First-principles data

NbTlOBr4 [C2], 2D sheet, 1 layer; rVV10; electron affinity χ: 5.59 eV
CuInTe2 [Pmn21], (100) surface, 6.6 Å film; DFT-LDA; electron affinity χ: 4.39 eV
ScSbSe2Te [Cm], 2D sheet, 1 layer; HSE06+D3(BJ) (remark: doubtful); electron affinity χ: 4.35 eV
(010) ordered ZnS0.25Se0.75 surface [Cm], 9.8 Å film; HSE06 hybrid DFT; electron affinity χ: 3.45 eV
TlSe-type InGaTe2 [I4/mcm], (100) surface, 16.5 Å film; TM; electron affinity χ: 4.77 eV
(11-20) Ni2La2AsP surface [P-6m2], 8.1 Å film; GAM; electron affinity χ: 3.10 eV
(010) HgAg2GeSSe3 surface [Cm], 8.3 Å film; HSE06 hybrid DFT; electron affinity χ: 4.25 eV
Ag2TeI4 [I4/m], (100) surface, 16.0 Å film; N12-SX; electron affinity χ: 4.53 eV
oxovanadium(V) phosphate [P4/nmm], 2D sheet, 1 layer; DFT-LDA; electron affinity χ: 6.24 eV
RhTeCl [C2/m], sheet, 2 layers; HSE06+D3(BJ); electron affinity χ: 4.20 eV
K2BC3N3 [Fdd2], (010) surface, 10.0 Å film; r2SCAN meta-GGA; electron affinity χ: 1.23 eV
(010) Cd3Mg2Se2Te3 surface [Imm2], 8.9 Å film; r2SCAN meta-GGA; electron affinity χ: 3.84 eV
(110) ordered AlP0.5Sb0.5 surface [I-42d], 8.2 Å film; HSE06 hybrid DFT; electron affinity χ: 4.10 eV
BaAs3 (barium arsenide) [P21/c], (100)-oriented surface, 12.9 Å film; DFT (PBEsol); electron affinity χ: 2.74 eV
RbKMgH4 (rubidium potassium magnesium hydride) [I4mm], (100)-oriented surface, 8.1 Å film; DFT-LDA; electron affinity χ: 0.63 eV
Al2B2P3As [P3m1], (11-20) surface, 7.0 Å film; DFT (PBEsol); electron affinity χ: 4.24 eV
CsLiCdTe2 [I-4m2], (100) surface, 9.2 Å film; r2SCAN meta-GGA; electron affinity χ: 2.78 eV
(110) ordered Hg0.5Zn0.5S surface [Pmn21], 10.6 Å film; DFT (PBEsol); electron affinity χ: 4.93 eV
(001) ordered Mg0.2Cd0.8O surface [I4/m], 4.6 Å film; r2SCAN meta-GGA; electron affinity χ: 4.11 eV
GaBNP [P3m1], (11-20) surface, 4.8 Å film; DFT (PBEsol); electron affinity χ: 4.27 eV
(100) PbSbO2I surface [Cmcm], 11.5 Å film; revTPSS; electron affinity χ: 4.48 eV
(11-20) KAsSeO6 surface [P312], 9.7 Å film; MS-B86bl; electron affinity χ: 4.18 eV
Sr2BiI (strontium bismuth iodide), slab cut parallel to the (11-20) plane, about 10 Å thick (on the ordered crystal's own axes); HSE03; electron affinity χ: 2.69 eV
CsCdAs (cesium cadmium arsenide) [P4/nmm], (100)-oriented surface, 9.2 Å film; r2SCAN meta-GGA; electron affinity χ: 2.18 eV
(010) dimagnesium tricarbide surface [C2/m], 7.0 Å film; DFT (PBEsol); electron affinity χ: 2.63 eV
In4GaAs4Sb [Cm], (010) surface, 4.3 Å film; DFT-LDA; electron affinity χ: 3.68 eV
(110) CdSiN2 surface [I-42d], 13.5 Å film; r2SCAN meta-GGA; electron affinity χ: 3.89 eV
(010) europous iodide surface [Pbca], 14.8 Å film; DFT (PBEsol); electron affinity χ: 3.29 eV
Cs2PbF2Cl2 [I4/mmm], (100) surface, 12.2 Å film; MS-B86bl; electron affinity χ: 1.29 eV
dirhodium trioxide(II), (100)-oriented surface, 7.2 Å film; HSE06 hybrid DFT; electron affinity χ: 3.49 eV
(110) rocksalt lead polonide surface, 11.6 Å film; HSE06 hybrid DFT; electron affinity χ: 4.31 eV
In2GaAl2As5 (indium gallium aluminum arsenide) [Imm2], (010)-oriented surface, 4.1 Å film; DFT-LDA; electron affinity χ: 3.87 eV